Computed values

YGa$_2$ (space group P6/mmm, no. 191), r²SCAN geometry
functional: HSE06 + Boltzmann transport with a constant mean free path
remark: the same calculation in r2SCAN missed its lab check; the lattice has imaginary phonons at 295 K in one or more functionals
low-field ordinary Hall constant at 295 K for a field applied along the a direction (positive if hole-like): 0.400 ×10⁻¹⁰ m³/C
initial slope dρ_H/dB of the ordinary Hall resistivity at 295 K for B ∥ c (negative if electron-like): 1.41 ×10⁻¹⁰ m³/C
ordinary ⟨R$_H$⟩ (295 K, B → 0, orientation average): 0.738 ×10⁻¹⁰ m³/C

Ca2Cu6P5 (space group I4/mmm), r2SCAN structure
functional: PBEsol + Boltzmann transport with a constant relaxation time
remark: the same calculation in r2SCAN missed its lab check on Hall coefficients for a constant mean free path
low-field ordinary Hall constant at 295 K for a field applied along the a direction (positive if hole-like): 5.36 ×10⁻¹⁰ m³/C
initial slope dρ_H/dB of the ordinary Hall resistivity at 295 K for B ∥ c (negative if electron-like): -1.62 ×10⁻¹⁰ m³/C
ordinary ⟨R$_H$⟩ (295 K, B → 0, orientation average): 3.03 ×10⁻¹⁰ m³/C